1. Si in Fd-3m, Cr on Si's site at the 90° Shockley partial, Burgers vector 1/6⟨112⟩, line along ⟨110⟩, glide plane (111), core structure: glide set, with the double-period reconstruction, one defect per 15.4 Å of line: DFT-r2SCAN (remark: not checked against measurements) ε(0/-1) − E_VBM,bulk at the core 0.22 eV, Fermi level above the bulk VBM at which the defect in the bulk changes between charge states 0 and -1 0.77 eV
2. silicon carbide in F-43m, vanadium replacing silicon at the carbon core of the Lomer edge dislocation, Burgers vector 1/2⟨110⟩, line along ⟨110⟩, glide plane (001), core structure: 5/7 ring, one defect per 12.3 Å of line: DFT-r2SCAN (remark: not checked against measurements; the crystal between the cell's cores is strongly sheared) ε(+1/0) − E_VBM,bulk at the core 0.58 eV, ε(0/-1) − E_VBM,bulk at the core 1.07 eV, Fermi level above the bulk VBM at which the defect in the bulk changes between charge states +1 and 0 1.07 eV
3. gallium arsenide in F-43m, Au substituting for Ga at the Ga core of a 30° Shockley partial, Burgers vector 1/6⟨112⟩, line along ⟨110⟩, glide plane (111), core structure: glide set, with its core atoms paired along the line, one defect per 16.0 Å of line: HSE06 on r2SCAN geometries (remark: not checked against measurements) Fermi level above the bulk VBM at which the defect in the bulk changes between charge states -1 and -2 0.70 eV